First-principles data

Q³ α-cristobalite SiO2(101) surface (4.9 SiOH nm⁻²), band of the O-H stretch of OH bonded to Hf and Si (one mode per cell) at the reacting site after the step O-HfCl(OH)2* + H2O → O-Hf(OH)3* + HCl (earlier: HfCl4 binds at O-H and loses Cl as HCl, then H2O replaces the grafted group's Cl with OH, releasing HCl (twice)), lateral cell size 1.6 nm²
functional: PBEsol
remark: such values missed their lab check in r2SCAN+rVV10; the product may have lower forms
wave number (harmonic): 3540 cm⁻¹

an intermediate of the gas-phase ligand exchange IrHF5 + BH3 → IrH2F4 + BH2F, quartet, whose only reacting bonds are the old B-H and the new B-F
functional: r2SCAN-D4//ωB97X-D3(BJ)
remark: not checked against measurements; strong spin-orbit coupling is left out
298 K enthalpy referenced to the isolated reactants: -141.6 kJ mol⁻¹

amorphous oxide with a metal composition of In:Ga:Zn = 2:1:3, In atom (bonded to 5 O; 3.05 Å from the defect) at an O vacancy (charge +2; the missing O was bonded to 2 In and 1 Zn; nearest metals Zn at 2.3 Å, In at 2.3 Å, In at 2.8 Å, In at 3.1 Å and In at 3.2 Å)
functional: r2SCAN
remark: not checked against measurements; a learned potential made the glass; without the cell's charged background, about 0.2 eV higher per unit of positive charge; with the core hole its sign may differ
initial-state In 1s core-level binding energy shift relative to the In average in the defect-free film: -0.25 eV
initial-state In 1s core-level shift (CLS) from the same atom's binding energy in the pristine structure: -0.03 eV

perovskite-phase SrZrO3 with Si occupying 1 of the Zr sites in 8 formula units, relaxed to zero stress, R-3 symmetry
functional: r2SCAN+rVV10
remark: not checked against measurements
mean Sr–X distance (X = bonded atom): 2.696 Å
min. Sr bond length: 2.484 Å
effective coordination number (ECN) of strontium: 8.7
largest strontium shift from the ideal position: 0.16 Å
mean Zr–X distance (X = bonded atom): 2.084 Å
min. Zr bond length: 2.051 Å

cubic C (carbon) (Fd-3m), cleavage along the (310) plane, each fracture surface keeps part of the same atomic plane
functional: r2SCAN
remark: not checked against measurements; this cut was chosen for its relaxed work, and a flat one may break fewer bonds
ideal work of separation W_sep to create two unrelaxed surfaces: 17.00 J m⁻²
ideal cleavage strength (rigid separation): 191.4 GPa
critical opening δ_c at peak cohesive stress: 0.6 Å
unrelaxed cleavage energy per broken bond: 3.54 eV

zinc-blende Si0.5Ge0.5 (F-43m), Zn(Si) center, an ordered alloy, charge -1, spin 1/2, about Cs symmetry, nucleus: Si with 4 Ge at 2.40 Å, 6.02 Å from the atom with the most spin, mean of 2 alike
functional: PBEsol on HSE06 geometries
remark: probably depends on the cell's size
atomic spin population (Voronoi partitioning): 0.011 electrons

gaseous Si(OH)(OMe)2, name: hydroxodimethoxosilicon
functional: G0W0@ωB97X-D3(BJ)//ωB97X-D3(BJ)
remark: not checked against measurements
ionisation energy of occupied level 13, counted from the highest, degenerate levels grouped: 16.5 eV
ionisation energy of occupied level 14, counted from the highest, degenerate levels grouped: 17.2 eV
ionisation energy of occupied level 15, counted from the highest, degenerate levels grouped: 18.8 eV
ionisation energy of occupied level 16, counted from the highest, degenerate levels grouped: 22.7 eV
ionisation energy of occupied level 17, counted from the highest, degenerate levels grouped: 31.1 eV
ionisation energy of occupied level 18, counted from the highest, degenerate levels grouped: 31.8 eV

WS2 multilayer of 5 layers in the AbA BcB CaC BcB AbA stacking order, sites labeled bottom to top, uppercase for anions and lowercase for cations
functional: rev-vdW-DF2
remark: not checked against measurements; this method probably binds layers somewhat too strongly
interlayer binding energy per van der Waals gap: 22.55 meV Å⁻²

reaction AlH2* + NiCl2* → AlH2Cl* + NiCl* on the Al-terminated Ni2Al3(10-11) surface
functional: r2SCAN+rVV10//rev-vdW-DF2
remark: the same calculation in rev-vdW-DF2 missed its lab check
activation energy E_a (reference: reactants adsorbed separately): 0.83 eV

3C-gallium(III) phosphide, Te(P)–V(Ga), charge +1, spin 3/2, about C3v symmetry, nucleus: Ga with 4 P at 2.35 to 2.36 Å, 2.35 Å from the atom with the most spin, mean of 6 alike
functional: PBEsol on HSE06 geometries
remark: the ground state is unsure; not a gapped ground state in this method
atomic spin population (Voronoi partitioning): 0.011 electrons

aqueous hydrolysis of Si(OH)3-OH at the Si–O linkage, no further explicit solvent waters, etchant at 1 M, associative alternative path, not the lowest located
functional: ωB97M-V/C-PCM//B3LYP-D4
remark: this method missed its lab check
largest free energy barrier at 25 °C measured from the reactants or any preceding minimum: 139.4 kJ mol⁻¹

amorphous Al2O3 between Mo(110) electrodes with 6.2 more O per nm², O atom (bonded to 4 Al at 1.84 to 2.08 Å; 2.5 Å from the defect's centre; 4.4 Å into the amorphous Al2O3 from the electrode's outer plane) at an O vacancy (3.7 Å into the amorphous Al2O3 from the electrode's outer plane) in a stack
functional: LAK ΔSCF on r2SCAN geometries
remark: atoms' shifts narrowly missed their lab check; one small model of the interface; the stack has a lower, rebuilt form; the oxide's binding energies are probably too high
Fermi-level-referenced O 1s binding energy (calibrated with one measured line): 533.17 eV

pristine Ru(0001), band of the rock of CH3 bonded to C (mixed with the twist of CH2 bonded to C and Zn; the highest in wavenumber of 4 such; one mode per cell) at the reacting site after the step ZnEt2 → ZnEt* + Et*, lateral cell size 1.0 nm²
functional: PBEsol
remark: not checked against measurements; the product may have lower forms
per-cell infrared absorption intensity for light polarized normal to the surface: 0.0 km/mol

N substituting for O, with H added, near the a-SiO2/a-InGaZnO4 interface, 3.0 angstroms inside the InGaZnO4 (amorphous) from interface 1
functional: r2SCAN
remark: one site in one model; the passivant doesn't stay bonded at the defect; this method missed its lab check
O-H bond length, charge state +6: 1.041 Å
harmonic wavenumber of the O-H stretching vibration for charge state +6: 2279 cm⁻¹
O-H stretching-mode wavenumber including anharmonicity, charge state +6: 1552 cm⁻¹
harmonic vibrational frequency of the O-D stretch, charge +6: 1659 cm⁻¹
anharmonic O–D stretching-mode wavenumber (q = +6): 1238 cm⁻¹

cubic ordered Mg0.25Zn0.75Se (P-43m), Bi(Mg) center, atomically ordered alloy, each species in equilibrium with its pure elemental phase
functional: r2SCAN with HSE06 band edges
remark: not checked against measurements
defect formation energy at mid-gap: 3.29 eV
lowest-formation-energy charge state at midgap: 1 e

beta-gallia, Na(Ga) center, Ga site, CN = 6 (O), d_avg = 2.00 Å, M = 1 μB (q = -1), 0 μB (q = -2)
functional: r2SCAN
remark: such barriers missed their lab check, and real ones can be far lower
classical e⁻ capture barrier (CCD curve crossing, q_initial = -1): 1.19 eV
Marcus barrier for conduction-band electron capture by the -1 charge state: 1.68 eV

gas-phase protolysis SiH(N(CH3)2)3 + HBr → SiBr(N(CH3)2)3 + H2
functional: ωB97X-D3(BJ)
molar reaction entropy Δ_rS at T = 298 K and p = 1 bar: -20.3 J/(mol K)
ΔZPVE from reactants to products: -7.0 kJ mol⁻¹

A-type lanthanum(III) oxide, F(O)–Y(La), +1 charge state, on the 6-fold coordinated O site (O–La = 2.73 Å)
functional: r2SCAN
QTAIM charge of a single O atom 5.5 Å away from the defect centre: -1.36 e

α-aluminium oxide, Y(Al)–Y(Al), charge 0, atom: Y with 9 O at 2.05 to 3.06 Å, part of the defect
functional: HSE06 ΔSCF on r2SCAN geometries
remark: such values missed their lab check, which had only other elements
Y 3d core-level shift with respect to Y_Al in the 0 charge state: 0.05 eV

one In atom on unsupported 1H-MoS2 monolayer at 2% biaxial tensile strain with a closest pair of S vacancies split between the two faces
functional: HSE06+rVV10 on r2SCAN+rVV10 geometries
remark: the same calculation in r2SCAN+rVV10 missed its lab check
−ΔE_ads at the most stable site, relative to the free atom: 2.94 eV
saddle-point energy for permeation relative to the free atom: -0.60 eV
ΔE_min (ref. adatom on pristine sheet): -1.10 eV
energy at the top of the pass-through path measured from the adatom state on the pristine monolayer: 1.24 eV

DB_As (back bonds to 2 Ga + 1 Al) near the Al2O3/GaAs interface on the As-terminated (001) face of GaAs, 1.0 Å into the GaAs from interface 2, the lower As-terminated (001) face of GaAs against Al2O3, total charge 0, reaction: As-H + HF → As-F + H2
functional: RPBE
remark: one path at one site in one model; an end point may not be fully relaxed; the path dips below its end; not checked against measurements
energy change of the reaction (products minus reactants): 0.01 eV

zinc blende AlN with Sr on 4.17% of the cation sites and Hf on 4.17% of the cation sites, stress-free, one quasi-random Al44Sr2Hf2N48 cell
functional: HSE06 on r2SCAN+rVV10 geometries
remark: not checked against measurements
valence band offset relative to the wurtzite phase (anion-aligned): 0.58 eV
LUMO level relative to the wurtzite phase's LUMO, aligned at the anions: -0.97 eV

4H-SiC (P63mc), interstitial Ta, 4H polytype, charge +3
functional: HSE06
remark: from a small supercell, whose images affect the defect strongly
interatomic distance r between Ta and its 4th–5th closest C atoms: 2.31 Å
radial spring constant between tantalum and the 4th to 5th closest carbon atoms: 4.5 eV/Å²
distance from Ta to each of its 2nd to 3rd closest Si neighbors: 2.41 Å
radial force constant k_r between Ta and each of the 2nd to 3rd closest neighbouring Si atoms: 13.3 eV/Å²
interatomic distance r between Ta and its 4th–5th closest Si atoms: 2.48 Å
radial spring constant between tantalum and the 4th to 5th closest silicon atoms: 11.2 eV/Å²

amorphous In-Ga-Zn oxide (In:Ga:Zn = 5:1:6), In atom (with a share of the trapped electrons; neighbours O at 2.14, 2.15 and 2.20 Å; nearest metal Ga at 2.77 Å; 1.7 Å from the defect) at an O vacancy holding one H (charge -1; as H on metal; the missing O was bonded to 2 In and 1 Ga; nearest metals Ga at 1.6 Å, In at 1.7 Å, In at 2.4 Å, Zn at 3.3 Å and Zn at 3.7 Å)
functional: r2SCAN
remark: such values missed their lab check, which had only other elements; a learned potential made the glass; it may ionize in a larger cell; metals trap two of the electrons, and in HSE06 such forms are almost never as stable as charge +1
quadrupole coupling constant C_Q of ¹¹⁵In: 308 MHz
asymmetry parameter of the nuclear quadrupole interaction: 0.48